Computed values

Q: What does MACE-MPA-0 (machine-learned potential) give for CoTlSi [P21/m]?
A: The Hill-averaged shear modulus GH is 19.93 GPa, the VRH-averaged elastic modulus E is 53.59 GPa, the Poisson's ratio (Voigt–Reuss–Hill average) is 0.345, the aggregate compressional wave velocity VP is 3.009 km/s, the transverse elastic wave velocity in the polycrystal is 1.464 km/s and the ΘD (elastic) is 189.2 K.

Q: What does Hartree-Fock give for Ga2Al5As2Sb5 [R3m]?
A: The Hill-averaged shear modulus GH is 45.65 GPa, the VRH-averaged elastic modulus E is 110.8 GPa, the elastic stiffness constant C11 is 131.5 GPa, the elastic stiffness constant C12 is 33.87 GPa and the elastic stiffness constant C13 is 27.22 GPa.

Q: What does PET-OMAD-S (machine-learned potential) give for Cd2Zn4Se3Te3 [P3m1]?
A: The Hill-averaged shear modulus GH is 18.07 GPa, the VRH-averaged elastic modulus E is 48.41 GPa, the elastic stiffness constant C11 is 77.93 GPa, the elastic stiffness constant C12 is 35.53 GPa, the elastic stiffness constant C13 is 33.18 GPa and the elastic stiffness constant C33 is 92.82 GPa.

Q: What does PET-OMat-S (machine-learned potential) give for HfNbSi [Ima2]?
A: The Hill-averaged shear modulus GH is 92.52 GPa, the VRH-averaged elastic modulus E is 232.1 GPa, the Poisson's ratio (Voigt–Reuss–Hill average) is 0.255, the aggregate compressional wave velocity VP is 5.444 km/s, the transverse elastic wave velocity in the polycrystal is 3.124 km/s and the ΘD (elastic) is 398.0 K.